rhombohedral bismuth(III) telluride, 2D sheet, layer count 1; r²SCAN+D4; formation energy: -0.22 eV per atom
ordered In0.5Ga0.5Sb [P3m1, trigonal], (11-20) facet, 6.7 Å thick film; GGA-PBEsol; mean nearest-neighbour (NN) spacing: 2.683 angstrom; slab thickness between the outermost nuclei: 5.101 angstrom; shortest interatomic distance: 2.619 angstrom
ordered Ge0.5Si2.5N4 [I-4, tetragonal], neutral germanium-on-silicon antisite (site 1 of 2), relative to the pure elements, supercell of 28 atoms; GGA-PBE; formation energy E_f: 2.26 eV
WMoS4, neutral Mo vacancy in a sheet, 36-atom cell; GGA-PBE; vertical distance between the top and bottom atoms: 3.161 angstrom; average nearest-neighbor outward relaxation at the defect site: 0.067 angstrom; displacement d_max of the most displaced host atom: 0.080 angstrom
ordered Hf0.5Zr0.5Se2, 2D sheet; GGA-PBEsol; formation energy: -1.32 eV per atom
indium gallium nitride (InGa5N6) [P3m1, trigonal], oxygen atom occupying a nitrogen lattice site (site 1 of 6), 1 in every 18 substituted; SevenNet-0 (machine-learned potential); energy of substitution: -1.61 eV
Li-Pd-Ga compound LiPdGa2 [Fm-3m, cubic], cobalt atom occupying a palladium lattice site, 1 in every 8 substituted; SevenNet-l3i5 (machine-learned potential); energy of substitution: 0.91 eV
Nb2WCN2 [Amm2, orthorhombic]; GGA-PBE; formation energy: -0.77 eV per atom
Ba2AgSb [Fm-3m], (110) surface, 14.8 Å film; r²SCAN (remark: doubtful: it includes the strain energy of another functional's geometry); surface energy per unit area: 0.49 J m-2
MnCoAlIn [Imma]; DFT-LDA; total magnetic moment per atom: 0.64 μB per atom
ordered Si0.5Sn0.5 [Pmm2, orthorhombic]; PET-OMat-S (machine-learned potential); cell volume per atom: 27.8 Å^3/atom
Nb2CAs MAX phase [P63/mmc], Bi substituting for As, 1 in 8; GGA-PBEsol; energy of substitution: 2.30 eV